Simulation summary

Task: estimate the BEEF-vdW result for Zr6C2N3O [C2/m] (remark: doubtful: it includes the strain energy of another functional's geometry).
Answer: energy of mixing ΔE_mix (reference states: Zr6C5O and Zr6N5O, both in space group C2/m) -38.70 meV atom⁻¹